Q: What does PBE give for Co2GeSi [P21]?
A: The mean distance from the Co site to its first shell of neighbours is 2.537 Å.